cubic SrCdSi in F-43m, cubic; r2SCAN+rVV10; V/N: 27.4 Å3/atom
trigonal Zr<sub>2</sub>Ti<sub>6</sub>Tc in P-31m, trigonal; DFT (r2SCAN); maximum local moment m<sub>max</sub>: 0.56 μ_B; saturation magnetization: 0.00 T; magnitude of the spin polarization at the Fermi level: 0.00 %; energy of the lowest non-ferromagnetic order relative to the ferromagnetic state: -21 meV per magnetic atom
monoclinic (SF<sub>3</sub>)(BF<sub>4</sub>) in Cc, monoclinic; HSE06+D3; net magnetization: 0.00 μB/atom
Ag2CdSiTe3S in Cm; r2SCAN+rVV10; compression modulus: 47 GPa